First-principles data

Sc5P4Se (space group Immm) by SCAN (remark: doubtful: it includes the strain energy of another functional's geometry) => formation enthalpy -1.76 eV atom⁻¹
orthorhombic In₅As₂Sb₃ (space group Imm2) by r2SCAN+D4 (remark: doubtful: it includes the strain energy of another functional's geometry) => formation enthalpy -0.27 eV atom⁻¹
tetragonal InAl₄P₄As (space group I-4) by DFT-LDA => formation enthalpy -0.51 eV atom⁻¹
orthorhombic Ir₃Pt₉Al₄ (space group Amm2) by DFT-LDA (remark: doubtful: it includes the strain energy of another functional's geometry) => formation enthalpy -0.61 eV atom⁻¹
orthorhombic Cr₂S₂ClI (space group Pmm2) by TM (remark: doubtful: it includes the strain energy of another functional's geometry) => formation enthalpy -0.90 eV atom⁻¹
cubic Ni₃GaC (space group Pm-3m) by r2SCAN meta-GGA => formation enthalpy -0.09 eV atom⁻¹
tetragonal PbAl₂SnO₆ (space group P4/mmm) by rSCAN => formation enthalpy -2.14 eV atom⁻¹
tetragonal GdAgOSe (space group P4/nmm) by r2SCAN meta-GGA => formation enthalpy -2.14 eV atom⁻¹
trigonal Au₅Sn₄Bi (space group P3m1) by PET-OMAD-S (machine-learned potential) => formation enthalpy -0.05 eV atom⁻¹
Au2ZnSiS4 (space group I-4) by DFT-LDA (remark: doubtful: it includes the strain energy of another functional's geometry) => formation enthalpy -0.43 eV atom⁻¹
hexagonal Mg₂ZnAl (space group P6₃/mmc) by r2SCAN meta-GGA => formation enthalpy 0.04 eV atom⁻¹
monoclinic Zr₂V₂Ge₃ (space group C2/m) by DFT (PBEsol) => formation enthalpy -0.43 eV atom⁻¹
monoclinic C₁₀H₈I₂N₂Ni (space group C2/c) by HSE06 hybrid DFT (remark: doubtful: it includes the strain energy of another functional's geometry) => formation enthalpy -0.09 eV atom⁻¹
tetragonal RbNa₂VO₄ (space group I-42m) by SCAN+rVV10 => formation enthalpy -2.44 eV atom⁻¹
monoclinic Ti₄C₂SnPb (space group P2/m) by r2SCAN meta-GGA => formation enthalpy -0.74 eV atom⁻¹
rhombohedral TlFeH₆ (space group R-3) by MS0 (remark: not the ground state) => formation enthalpy 0.40 eV atom⁻¹